First-principles data

formula, symmetry, system, method, remark, result
CsNbP2O8, C2/m, -, DSH, -, calculated widest DOS gap near the Fermi level E_F 6.371 eV; calculated energy gap between occupied and unoccupied states 6.371 eV
MgZn7S5Se3, "Cm, No. 8", "V_Zn^0 defect (site 1 of 7), 32-atom supercell", HSE06, -, calculated energy gap between occupied and unoccupied states 0.000 eV; maximum site-projected spin moment 0.346 μ_B
Mg8YZn4, "I4/mmm, No. 139", -, PBEsol, -, N(E) within ~0.4 eV of E_F 0.352 states/eV per atom
H2MnPCO6, "C2/m, No. 12", -, HSE06, -, unit-cell parameter a 6.075 Å; b-axis lattice constant 15.08 Å; lattice constant c 5.508 Å
Be2CuGaSe4, "I-42m, No. 121", -, TASK, -, CBM effective mass 0.45 m_e
NiAu8(001) surface, "I4/mmm, No. 139", thickness t = 8.0 Å, LDA (VWN), doubtful, N(E) within ~0.2 eV of E_F 0.385 states/eV per atom
Cs2RbAlCl6, "Fm-3m, No. 225", "Rb_i^0 defect, 30-atom supercell", HSE06, -, calculated widest DOS gap near the Fermi level E_F 4.287 eV; calculated energy gap between occupied and unoccupied states 0.956 eV; total spin magnetic moment of the cell 1 μ_B; maximum site-projected spin moment 0.446 μ_B
MgZn6Ga2, Immm, "(010) surface, 11.1 Å film", r²SCAN, -, vacuum work function 4.34 eV